We ran HSE06 on C10H12Co2N2O10 in P21/c and found that its calculated min. direct gap is 3.50 eV.
When CuTi2(PO4)3 in R-3c is calculated with HSE06, the calculated min. direct gap is 2.13 eV and the calculated SOC-corrected band gap is 2.11 eV.
We ran r²SCAN+U on Mg2ScMoO6 in P1 and found that its calculated min. direct gap is 1.56 eV.
When Cs2SbCl7 in Fm-3m is calculated with HSE06, the calculated min. direct gap is 1.81 eV, the calculated SOC-corrected band gap is 1.33 eV and the calculated smallest direct gap including spin–orbit coupling (SOC) is 1.81 eV.
When Ba3MgRe2N6 in P-3m1 is calculated with HSE06, the calculated min. direct gap is 2.12 eV, the calculated SOC-corrected band gap is 2.02 eV and the calculated smallest direct gap including spin–orbit coupling (SOC) is 2.06 eV.
When Sm2SnS5 (samarium tin sulfide) in Pbam is calculated with HSE06 (remark: 4f levels left out), the calculated min. direct gap is 0.82 eV.
We ran GW (G₀W₀@r²SCAN) on Bi3O2Se3 in I4/mmm and found that its calculated min. direct gap is 1.04 eV, its quasiparticle residue at the top of the valence band is 0.76, its Z(CBM) is 0.78, its calculated SOC-corrected band gap is 0.56 eV and its calculated smallest direct gap including spin–orbit coupling (SOC) is 0.56 eV.
We ran HSE06 on intermetallic Zr2CoIrBi2 in Pm and found that its calculated min. direct gap is 1.35 eV, its calculated SOC-corrected band gap is 1.04 eV and its calculated smallest direct gap including spin–orbit coupling (SOC) is 1.20 eV.